| compound | space group | case | method | remark | result | experimental value |
|---|---|---|---|---|---|---|
| beta-MoSi2 | P6422 | - | DFT (r2SCAN) | - | onset of strong absorption (10 per μm) 1.331 eV; reflectance at 589 nm 55.06 %; refractive index at 589 nm 5.484; extinction coefficient at 589 nm 2.602; refractive index at 193 nm 2.531; extinction coefficient at 193 nm 3.679 | MoSi2 (C11b, I4/mmm): refractive index = 2.282 (single crystal, at 288.3 nm, along c, ellipsometry) |
| orthorhombic Sr2Mg2SiGe | Pmc21, no. 26 | - | DFT (r2SCAN) | - | onset of strong absorption (10 per μm) 1.460 eV; reflectance at 589 nm 50.79 %; extinction coefficient at 589 nm 2.372; refractive index at 193 nm 0.831; extinction coefficient at 193 nm 1.808 | - |
| rhombohedral Ga4Si3GeO14 | R-3m, no. 166 | - | hybrid DFT (HSE06) | - | onset of strong absorption (10 per μm) 5.771 eV; reflectance at 589 nm 9.349 %; refractive index at 589 nm 1.881; extinction coefficient at 589 nm 0.000; refractive index at 193 nm 2.164; extinction coefficient at 193 nm 0.242 | - |
| rhombohedral B5AlN4As2 | R3, no. 146 | on the lattice of B5AlN4P2 | DFT (PBEsol) | - | onset of strong absorption (10 per μm) 2.847 eV; reflectance at 589 nm 26.70 %; refractive index at 589 nm 3.138; extinction coefficient at 589 nm 0.046; refractive index at 193 nm 2.849; extinction coefficient at 193 nm 1.543 | - |
| tetragonal CsSrBi | P4/nmm, no. 129 | - | hybrid DFT (HSE06) | - | onset of strong absorption (10 per μm) 2.298 eV; reflectance at 589 nm 26.72 %; refractive index at 589 nm 3.119; extinction coefficient at 589 nm 0.245; refractive index at 193 nm 0.935; extinction coefficient at 193 nm 1.082 | - |
| Cd5HgO6 | C2/m | - | TASK | doubtful: so small a gap may close between the k-points | onset of strong absorption (10 per μm) 2.457 eV; reflectance at 589 nm 18.75 %; refractive index at 589 nm 2.475; extinction coefficient at 589 nm 0.331; refractive index at 193 nm 1.942; extinction coefficient at 193 nm 0.876 | - |
| rhombohedral NaAlS2 | R3m, no. 160 | on the lattice of AgAlS2 | hybrid DFT (HSE06) | - | onset of strong absorption (10 per μm) 4.852 eV; reflectance at 589 nm 14.69 %; refractive index at 589 nm 2.243; extinction coefficient at 589 nm 0.000; refractive index at 193 nm 3.324; extinction coefficient at 193 nm 1.299 | - |
| thortveitite-type scandium pyrogermanate | - | at 3 GPa | DFT (PBEsol) | - | onset of strong absorption (10 per μm) 4.902 eV; reflectance at 589 nm 11.65 %; refractive index at 589 nm 2.036; extinction coefficient at 589 nm 0.000; refractive index at 193 nm 2.448; extinction coefficient at 193 nm 1.065 | Sc2Ge2O7 (C2/m) at ambient pressure: refractive index = 1.847 |
| KNiO6I | P312 | +2.4% uniaxial strain along [0001], other dimensions held | RS-DDH | - | onset of strong absorption (10 per μm) 3.728 eV; reflectance at 589 nm 12.77 %; refractive index at 589 nm 2.112; extinction coefficient at 589 nm 0.000; refractive index at 193 nm 1.761; extinction coefficient at 193 nm 0.879 | - |
| monoclinic NaHg2InS4 | Cm, no. 8 | on the lattice of AgHg2InS4 | DFT (PBEsol) | - | onset of strong absorption (10 per μm) 2.072 eV; reflectance at 589 nm 23.92 %; refractive index at 589 nm 2.820; extinction coefficient at 589 nm 0.484; refractive index at 193 nm 2.156; extinction coefficient at 193 nm 1.583 | - |
| Mg4ZnHgAs4 | P3m1 | -1.5% uniaxial strain along [0001] | DFT (PBEsol) | - | onset of strong absorption (10 per μm) 1.374 eV; reflectance at 589 nm 44.93 %; refractive index at 589 nm 4.566; extinction coefficient at 589 nm 1.478; refractive index at 193 nm 0.868; extinction coefficient at 193 nm 2.412 | - |
| Hf2ZrPbO8 | P-42m | - | AM05 | - | onset of strong absorption (10 per μm) 2.788 eV; reflectance at 589 nm 20.73 %; refractive index at 589 nm 2.672; extinction coefficient at 589 nm 0.000; refractive index at 193 nm 2.408; extinction coefficient at 193 nm 0.987 | - |
| orthorhombic Cs3H2F | Cmcm, no. 63 | - | DFT-LDA | - | onset of strong absorption (10 per μm) 3.202 eV; reflectance at 589 nm 10.46 %; refractive index at 589 nm 1.956; extinction coefficient at 589 nm 0.000; refractive index at 193 nm 1.489; extinction coefficient at 193 nm 0.613 | - |
| α-magnesium sesquicarbide | - | - | DFT (r2SCAN) | - | onset of strong absorption (10 per μm) 3.277 eV; reflectance at 589 nm 20.54 %; refractive index at 589 nm 2.658; extinction coefficient at 589 nm 0.000; refractive index at 193 nm 1.215; extinction coefficient at 193 nm 0.883 | - |
| perovskite yttrium scandate | - | - | hybrid DFT (HSE06) | - | onset of strong absorption (10 per μm) 6.660 eV; reflectance at 589 nm 11.21 %; refractive index at 589 nm 2.007; extinction coefficient at 589 nm 0.000; refractive index at 193 nm 2.681; extinction coefficient at 193 nm 0.027 | - |
| tetragonal Ca2AgCuS2F2 | P-4m2, no. 115 | on the lattice of Sr2AgCuS2F2 | DFT (r2SCAN) | - | onset of strong absorption (10 per μm) 3.449 eV; reflectance at 589 nm 18.00 %; refractive index at 589 nm 2.461; extinction coefficient at 589 nm 0.160; refractive index at 193 nm 2.103; extinction coefficient at 193 nm 1.234 | - |